[r2SCAN] ZrGe2N4 (R3m) (remark: doubtful: two programs disagree under PBEsol): E_form = -0.45 eV per atom
[LDA] O3 Ta2 (No. 15): E_form = -2.67 eV per atom
[PET-MAD-S 1.6 (machine-learned potential)] Al2 P1 Sb1 (No. 122): E_form = -0.45 eV per atom
[r2SCAN] Au1 Co1 Si2 Sr2 (No. 115) (remark: not the ground state): E_form = -0.39 eV per atom
[HSE06+D3(BJ)] As4 O1 S3 (No. 1) (remark: doubtful: it includes the strain energy of another functional's geometry): E_form = -0.20 eV per atom
[MACE-MPA-0 (machine-learned potential)] Hf1 N6 Nb2 V3 (No. 149): E_form = -0.98 eV per atom
[RPA@r²SCAN] Ni3 Ti5 (No. 123) (remark: doubtful: it includes the strain energy of another functional's geometry): E_form = -0.27 eV per atom
[RPA@r²SCAN] Cl2 I1 K1 (No. 166): E_form = -1.24 eV per atom
[HSE06] Mo1 Ni1 Ru1 (No. 187): E_form = 0.31 eV per atom
[HSE06] Ti2WNbC4 (P4mm): E_form = -0.67 eV per atom
[PET-MAD-S 1.6 (machine-learned potential)] CsBe4P2As (P4/mmm): E_form = -0.42 eV per atom
[HSE06] YGa2AlN4 (Pmm2): E_form = -0.91 eV per atom
[LDA] Nb1 Ni6 Ta1 (No. 65): E_form = -0.38 eV per atom
[WC] Au1 K1 O8 Se2 (No. 2) (remark: doubtful: it includes the strain energy of another functional's geometry): E_form = -0.69 eV per atom
[HSE06] ZnO (P63mc) (remark: doubtful: it includes the strain energy of another functional's geometry): E_form = -1.53 eV per atom [expt.: ZnO (zincite, P63mc): formation enthalpy -348 kJ/mol (298 K)]
[optPBE-vdW] Cd1 In2 Pd9 (No. 164): E_form = -0.35 eV per atom
[PET-OMat-S (machine-learned potential)] Ca1 Pb2 S1 Se2 Sr1 Te1 (No. 6): E_form = -1.22 eV per atom
[optPBE-vdW] AlIn3GeO8 (Cm) (remark: doubtful: it includes the strain energy of another functional's geometry): E_form = -1.90 eV per atom
[PBEsol] LaPdP (F-43m): E_form = -1.00 eV per atom
[PBEsol] Na4OCl2 (I4/mmm): E_form = -1.57 eV per atom
[MACE-MPA-0 (machine-learned potential)] In2 Mn1 S4 Sn1 (No. 121): E_form = -0.36 eV per atom
[rev-vdW-DF2] C1 Se2 Ta1 Ti1 (No. 156): E_form = -0.92 eV per atom
[r2SCAN] K2Li2SSe (P4mm): E_form = -1.43 eV per atom
[LDA] alpha-Bi2Te3 (remark: doubtful: it includes the strain energy of another functional's geometry): E_form = -0.20 eV per atom [expt.: formation enthalpy -78.7 kJ/mol, or -0.163 eV/atom (hexagonal, 298 K)]
[PET-MAD-S 1.6+D3(BJ) (machine-learned potential)] S5 Sr6 (No. 12): E_form = -2.31 eV per atom
[HSE06] SrMgPd2Ga (I-4m2): E_form = -0.73 eV per atom
[HSE06] Ag2 B2 Hg4 S5 Se3 (No. 1): E_form = -0.28 eV per atom
[PBEsol] BaAuO2 (C2/m): E_form = -1.55 eV per atom
[PBEsol] Au4 Cu1 Y1 (No. 160): E_form = -0.47 eV per atom
[PBEsol] As1 Ca4 Cl1 S1 Se1 (No. 119): E_form = -1.92 eV per atom
[PET-MAD-S 1.6 (machine-learned potential)] Nb1 Sn1 Y1 (No. 129): E_form = -0.56 eV per atom
[PBEsol] Sn2 Ta1 (No. 140): E_form = -0.06 eV per atom